* clean Al(111) surface, surface Al atom (bonded to 9 Al, and to N of the adsorbate; 0.1 Å above the adsorbate-free surface's top heavy atom; one of 3 alike) beside adsorbed atomic N, adsorbed at an areal density of 0.91/nm²: r2SCAN+rVV10 d$_{min}$(Al–Al) 2.79 Å, upper end of the Al–Al bond-length range 2.94 Å, r(Al_surf–N_ads) 1.83 Å